Computed values

Mn-Ni-Ga compound MnNi$_4$Ga$_3$ (R-3m, rhombohedral) by DFT-r2SCAN -> largest local moment 3.70 μB, μ_0M_s 0.56 T, magnitude of the spin polarisation of the Fermi-level density of states 25 %, ferromagnetic stabilization energy relative to the lowest competing magnetic order 12 meV per magnetic atom
copper titanium vanadium selenide Cu$_6$TiVSe$_8$ (F-43m, cubic), (100) slab by DFT-r2SCAN -> surface energy 0.5 J/m2
defect chalcopyrite CdGa2S4 (I-4) by DFT-r2SCAN -> net magnetic moment μ 0.0 μB/atom
titanium aluminum germanide Ti$_2$AlGe$_3$ (Amm2, orthorhombic), (001) slab by DFT-r2SCAN -> r²SCAN ΔE$_{ads}$(H) 0.31 eV, ΔE$_{ads}$(OH) at the r²SCAN level -0.413 eV, r2SCAN adsorption energy of H relative to that of OH 0.73 eV
MnIn$_7$As$_8$S$_{32}$ (I-4, tetragonal) by r²SCAN+rVV10 (remark: the magnetic order is undecided) -> largest local moment 3.55 μB, μ_0M_s 0.04 T, ferromagnetic stabilization energy relative to the lowest competing magnetic order 0.0 meV per magnetic atom
double perovskite Sr$_2$CaTeO$_6$ by DFT-r2SCAN -> density ρ 5.23 g/cm3, energy above the lowest-energy combination of other phases -39 meV/atom, E$_{coh}$ per atom 5.12 eV/atom
SrMgAsF (P4/nmm, tetragonal) by DFT-HSE06 -> calculated electronic band gap 2.2 eV
La-Co-Pb compound La$_6$CoPb$_2$ (Amm2, orthorhombic), (031) slab by DFT-r2SCAN -> surface energy 0.8 J/m2
pyrochlore Nd$_2$Ir$_2$O$_7$, (111) slab by DFT-r2SCAN -> surface energy 1.3 J/m2
Hg$_2$CdSeS$_2$ (Cmc2$_1$, orthorhombic) by DFT-r2SCAN -> shear modulus μ 15 GPa, Young's modulus 41 GPa
tetragonal Pt$_2$Si, (101) slab by DFT-r2SCAN (remark: on (101), with the saddle 0.02 eV below the gas) -> ΔE‡_diss from H$_2$S(g) (r²SCAN) 0.00 eV
La-Bi compound LaBi$_2$ (Cmcm, orthorhombic) by r²SCAN+rVV10 -> formation energy -0.9 eV/atom